- AsLaRu2Si (No. 107), (001)-plane biaxial strain: -0.5%: r²SCAN lowest zone-center optical phonon frequency (negative if imaginary) 116.0 cm^-1
- La2Se3Sr (No. 164): r²SCAN formation energy from the elements -2.3 eV atom⁻¹
- In4NAs3 (Amm2), -0.75% biaxial strain in the (001) plane: MACE-MPA-0 (machine-learned potential) (remark: without LO-TO splitting) top zone-centre optical mode 412 cm^-1
- CoTa2 (No. 140), (001)-plane biaxial strain: -3%: r²SCAN out-of-plane strain ε⊥ for the (001) orientation 2.354 %
- EuInLaZn3 (No. 156): HSE06 V/N 26 Å³ per atom
- PtCuAl2 (P-6m2): MACE-MPA-0 (machine-learned potential) bulk elastic modulus 125 GPa
- Au2Bi2CsK2Rb (No. 6): MACE-MPA-0+D3(BJ) (machine-learned potential) vt (polycrystal) 1.033 km/s, Debye characteristic temperature from elastic data 103.2 K
- Au2CuInSb2 (No. 115): GGA-PBEsol out-of-plane (c-axis) ρλ product 17.07 10⁻¹⁶ Ω m²